cubic ZrNb7 (Im-3m, no. 229)
functional: r²SCAN
volumetric mass density: 8.30 g/cm³
decomposition energy (negative if stable): 60 meV atom⁻¹
crystal binding energy relative to isolated atoms: 6.28 eV/atom
electronic DOS g(EF): 1.50 per eV per atom